DFT results

DFT (r2SCAN) run on zinc-blende GaSb in F-43m, -1% biaxial strain in the (001) plane finished: mean lattice thermal conductivity at 300 K = 38.19 W/(m K), lattice thermal conductivity across the c axis at 300 K = 37.94 W/(m K), lattice thermal conductivity along the c axis at 300 K = 38.70 W/(m K), mean lattice thermal conductivity at 300 K with a single isotope of each element = 39.21 W/(m K) [measured: unstrained GaSb (F-43m): thermal conductivity = 32 W/(m K); unstrained GaSb (cubic, F-43m): thermal conductivity = 0.33 W/(cm K), or 33 W/(m K) (300 K); unstrained GaSb (zincblende, F-43m): thermal conductivity = 0.35 W/(cm K) (300 K)]
MACE-MPA-0 (machine-learned potential) run on Sn3SiGe4 in Amm2, +1% biaxial strain in the (100) plane, other dimensions held finished: lowest optical phonon at the zone centre (negative if imaginary) = 43.88 cm⁻¹